Simulation summary

We ran rSCAN on a V_{Ti}× center (next to 5 Ge, 2 Nb, 5 Si and 2 Ti) in Ti₃NbGe₅Si₃ (space group P2) (36-atom cell, μi = μi(pure element)) (remark: doubtful: it includes the strain energy of another functional's geometry) and found that its formation energy is 3.76 eV.
We ran MACE-MPA-0 (machine-learned potential) on a Ga_{Se}× center (next to 1 Ga and 3 In) in ordered In₁.₅Ga₁.₅Se₄ (space group R3̄m) (28-atom cell, μi = μi(pure element)) and found that its formation energy is 1.50 eV.
We ran r2SCAN on a V_{Ag}× center in AgCuAl₆ (space group Fm3̄m) (32-atom cell, μi = μi(pure element)) and found that its formation energy is 0.23 eV.
When a V_{Ti}× center (3-fold site) in Ti₃SiN₂ (space group P6₃/mmc) (48-atom cell, μi = μi(pure element)) is calculated with r2SCAN, the formation energy is 2.93 eV.
We ran r2SCAN+SOC on a neutral Nb-on-Ti antisite in TiNbCSn (space group P-3m1) (32-atom cell, from the pure elements) (remark: doubtful: it includes the strain energy of another functional's geometry) and found that its formation energy is 0.64 eV.
We ran WC on a Hᵢ× center in ordered In₀.₂Ga₀.₈N (space group Imm2) (30-atom cell, μi = μi(pure element)) (remark: doubtful: it includes the strain energy of another functional's geometry) and found that its formation energy is 2.21 eV.
We ran optB88-vdW on a V_{Pt}× center (next to 3 Ga) in Mg₄Pt₂GaSi (space group P6̄m2) (32-atom cell, μi = μi(pure element)) (remark: doubtful: it includes the strain energy of another functional's geometry) and found that its formation energy is 3.56 eV.
We ran HSE06 on a V_{As}× center (next to 3 Ni) in Sr₂NiCuAs₂ (space group P6̄m2) (24-atom cell, μi = μi(pure element)) (remark: doubtful: it includes the strain energy of another functional's geometry) and found that its formation energy is 3.66 eV.
We ran vdW-DF2 on a Hᵢ× center in Pd₂S₃ (space group Pmmn) (Pd-rich environment, 30 atoms per supercell) (remark: doubtful: it includes the strain energy of another functional's geometry) and found that its formation energy is 1.03 eV.
We ran PBEsol on a Brᵢ× center in Tl₂InBiBr₆ (space group R3) (30-atom cell, μi = μi(pure element)) and found that its formation energy is -0.43 eV.
We ran r2SCAN on a neutral Sn vacancy in ZnSn2 (space group Fm-3m) (24-atom cell, Sn-rich) (remark: doubtful) and found that its formation energy is 0.46 eV.
We ran vdW-DF-cx on a Feᵢ× center in ZnFePO₅ (space group P1̄) (32-atom cell, μi = μi(pure element)) (remark: doubtful: it includes the strain energy of another functional's geometry) and found that its formation energy is -0.23 eV.
We ran r2SCAN on a V_{Au}× center in K₃AuSn₄ (space group Pmmn) (32-atom cell, μi = μi(pure element)) and found that its formation energy is 1.38 eV.
We ran PBEsol on a neutral Ru vacancy (site 2 of 3) in Ti2Ru3Ir3Al4 (space group Imm2) (24-atom cell, from the pure elements) and found that its formation energy is 2.19 eV.
When a Cᵢ× center in Mg₃AgCu₂ (space group P4/mmm) (24-atom cell, μi = μi(pure element)) is calculated with r2SCAN, the formation energy is 1.63 eV.
We ran PET-OMAD-S (machine-learned potential) on a Pd_{Ti}× center in Sr₂TiPd₃As₄ (space group P4̄m2) (40-atom cell, μi = μi(pure element)) and found that its formation energy is 0.55 eV.